At the r2SCAN level, ErRh3C in Pm-3m (remark: doubtful) shows a density of states within about 0.2 eV of the Fermi level of 0.222 states/eV per atom and a spin polarisation near the Fermi level of -38.16 %.
According to LDA, PbSi2CGe2 in P3m1, No. 156 (+0.8% biaxial strain in the (0001) plane) has a density of states within about 0.2 eV of the Fermi level of 0.256 states/eV per atom.
According to r2SCAN, SiC in Pmm2, No. 25 (+1.2% biaxial strain in the (010) plane) has a density of states within about 0.2 eV of the Fermi level of 0.139 states/eV per atom and a mean in-plane stress, positive in tension of 4.300 GPa.
At the LDA level, Ti4AlSi3 in Pm (-0.8% biaxial strain in the (010) plane) shows a density of states within about 0.2 eV of the Fermi level of 0.528 states/eV per atom.
At the LDA level, TaMoSSe3 in P3m1, No. 156 (-0.5% biaxial strain in the (0001) plane) shows a density of states within about 0.2 eV of the Fermi level of 0.450 states/eV per atom.
At the rSCAN level, HfSiCSn in P3m1, No. 156 shows a density of states within about 0.2 eV of the Fermi level of 0.525 states/eV per atom and a mean Fermi velocity of 3.023 10⁵ m/s.
At the RPBE level, ZrWC in P3m1, No. 156 (-2.25% biaxial strain in the (11-20) plane) shows a density of states within about 0.2 eV of the Fermi level of 0.550 states/eV per atom and a mean Fermi velocity of 2.315 10⁵ m/s.
At the LDA level, NbReS2Se2 in P-6m2 (-3% biaxial strain in the (0001) plane) shows a density of states within about 0.2 eV of the Fermi level of 0.805 states/eV per atom.
At the PBEsol level, Ga2CO in P3m1 (at 5 GPa) shows a density of states within about 0.2 eV of the Fermi level of 0.127 states/eV per atom.
At the PBE level, Ti3Al5 in P4/mmm, No. 123 (on the lattice of Mo3Al5) shows a density of states within about 0.2 eV of the Fermi level of 0.598 states/eV per atom.
At the PBEsol level, YPb3 in Pm-3m, No. 221 (remark: doubtful) shows a density of states within about 0.2 eV of the Fermi level of 0.532 states/eV per atom and a mean Fermi velocity of 6.126 10⁵ m/s.
According to r2SCAN, B32 LiAl has a density of states within about 0.2 eV of the Fermi level of 0.121 states/eV per atom and a melting point of 974.6 K. Measurements on LiAl (Fd-3m) find a melting point of 993 K.
According to PBE, ordered TiSi0.75Ge0.25 in P2/m, No. 10 (+1% biaxial strain in the (100) plane) has a density of states within about 0.2 eV of the Fermi level of 0.524 states/eV per atom, an energy relative to the unstrained cell of 2.110 meV/atom and a mean in-plane stress, positive in tension of 2.305 GPa.
According to PBE, ordered NiGe0.25Si0.75 in Pm, No. 6 (on the lattice of Pt4GeSi3) has a density of states within about 0.2 eV of the Fermi level of 0.406 states/eV per atom.
At the PBE level, Ca2RuNbO6 in I4/m, No. 87 (on the lattice of Sr2RuNbO6) shows a density of states within about 0.2 eV of the Fermi level of 0.393 states/eV per atom, a spin polarisation near the Fermi level of -94.89 % and a largest spin moment on one atom of 0.605 μB.
At the PBEsol level, NbTiC2 in R-3m, No. 166 shows a density of states within about 0.2 eV of the Fermi level of 0.321 states/eV per atom and a mean Fermi velocity of 6.052 10⁵ m/s.
According to r2SCAN, Hf2Si2PI in P4mm, No. 99 (remark: doubtful) has a density of states within about 0.2 eV of the Fermi level of 0.195 states/eV per atom.
According to PBE+D4, Lu6ZnInC2 in P4/mmm, No. 123 (+0.75% shear strain between [001] and [110]) has a density of states within about 0.2 eV of the Fermi level of 0.679 states/eV per atom.
According to PBE, fluorite-type CoSi2 in Fm-3m, No. 225 has a density of states within about 0.2 eV of the Fermi level of 0.348 states/eV per atom and a mean Fermi velocity of 7.426 10⁵ m/s.
At the r2SCAN+rVV10 level, Ti3CN2 in I4/mmm (on the lattice of Hf3CN2) shows a density of states within about 0.2 eV of the Fermi level of 0.435 states/eV per atom.
According to PBEsol, Au3Se2 in Cmm2, No. 35 (on the lattice of Cu3Se2) has a density of states within about 0.2 eV of the Fermi level of 0.459 states/eV per atom.
According to LDA, FeSe in P4/nmm, No. 129 (remark: doubtful) has a density of states within about 0.2 eV of the Fermi level of 0.747 states/eV per atom and a mean Fermi velocity of 2.531 10⁵ m/s.
At the PBE level, MnTe in F-43m (at 3 GPa) shows a density of states within about 0.2 eV of the Fermi level of 0.554 states/eV per atom, a mean Fermi velocity of 2.253 10⁵ m/s, a spin polarisation near the Fermi level of -46.27 % and a largest spin moment on one atom of 4.245 μB. In experiments on MnTe (NiAs type, P63/mmc) at ambient pressure, the ordered moment is 5 μB (for Mn).
According to PBEsol, TiTaNb2N4 in P4/mmm, No. 123 (at 3 GPa) has a density of states within about 0.2 eV of the Fermi level of 0.441 states/eV per atom.
According to WC, TaVC2 in R-3m, No. 166 has a density of states within about 0.2 eV of the Fermi level of 0.401 states/eV per atom and a mean Fermi velocity of 5.007 10⁵ m/s.
According to LDA, TiN in Fm-3m, No. 225 (on the lattice of ZrN) has a density of states within about 0.2 eV of the Fermi level of 0.568 states/eV per atom, a mean Fermi velocity of 5.589 10⁵ m/s, a shear modulus (Hill average) of 90.87 GPa, a Young's modulus (Hill average) of 204.0 GPa, an elastic constant C11 of 159.1 GPa and an elastic constant C12 of 55.41 GPa. Experimentally, unstrained TiN (NaCl type, Fm-3m) has a Young's modulus of 390 GPa. Experimentally, unstrained TiN (cubic, Fm-3m) has a shear modulus of 192 GPa.
According to rVV10, TaSnSe3Te in P3m1, No. 156 has a density of states within about 0.2 eV of the Fermi level of 0.728 states/eV per atom.
According to LDA, ZrSnTe4 in P3m1 has a density of states within about 0.2 eV of the Fermi level of 0.441 states/eV per atom.
According to TPSS, NiAg in Pm-3m, No. 221 (remark: doubtful) has a density of states within about 0.2 eV of the Fermi level of 1.144 states/eV per atom and a spin polarisation near the Fermi level of -67.24 %.
At the PBE level, MgTl2N2 in R-3m, No. 166 (remark: doubtful) shows a density of states within about 0.2 eV of the Fermi level of 0.033 states/eV per atom.
At the PBEsol level, TiTaRu2 in P4/mmm, No. 123 (-1% uniaxial strain along [001]) shows a density of states within about 0.2 eV of the Fermi level of 0.778 states/eV per atom, a mean Fermi velocity of 2.997 10⁵ m/s, an energy relative to the unstrained cell of 0.423 meV/atom and a uniaxial stress, positive in tension of -0.767 GPa.
According to PBE, AgNiCu2Al4 in Pmmm, No. 47 has a density of states within about 0.2 eV of the Fermi level of 0.237 states/eV per atom.